First-principles data

| crystal | symmetry | case | theory | calculated bandgap energy [eV] | experimental value |
|---|---|---|---|---|---|
| KI | Fm-3m | (001) surface, 17.5 Å film | GGA-PBE | 3.89 | bulk KI (rocksalt, Fm-3m): band gap 6.0 eV |
| ordered In0.25Ga0.75Se | P21/m | 2D sheet, layer number N = 1 | r2SCAN+D3(BJ) | 2.28 | - |